DFT results

When the reaction PH2* → PH* + H* (decomposition of an adsorbed fragment; the group's H moves to a surface As atom that is three or more bonds from its site, and its P atom bonds to a surface Ga atom that is two bonds from its site) at two bonded surface atoms (Ga-PH2 and As-H) on GaAs (110) surface, otherwise clean (lateral cell area of 1.35 nm²) is calculated with r²SCAN+rVV10, the length of the newly formed H-As bond in the product is 1.51 Å and the length of the newly formed P-Ga bond in the product is 2.43 Å.